Computed values

α-quartz SiO2(0001) with 9.7 F per nm², recoil ejection of O from the surface, outward normal impulse on the oxygen atom, bound to the surface via 2 silicon neighbors and recessed 1.87 Å from the highest atom, recoil energy 12.62 eV, one trajectory in a 1.44 nm² cell at 0 K by r2SCAN molecular dynamics => rise of the O (at 69.94 fs) 3.55 Å, rise of the O (at 90.94 fs) 4.00 Å, rise of the O (at 114.94 fs) 4.50 Å
bare anatase TiO2(101), recoil ejection of O from the surface, kick along the outward normal to the O atom, which has 3 O-Ti bonds to the surface and lies 0.64 Å below the highest atom, 1.16 nm² cell at 0 K, one trajectory after a recoil of 10.32 eV by r2SCAN molecular dynamics => rise of the O (at 4.89 fs) 0.54 Å, rise of the O (at 10.25 fs) 1.07 Å, rise of the O (at 15.62 fs) 1.51 Å, rise of the O (at 23.82 fs) 2.04 Å, rise of the O (at 33.96 fs) 2.57 Å, rise of the O (at 44.33 fs) 3.01 Å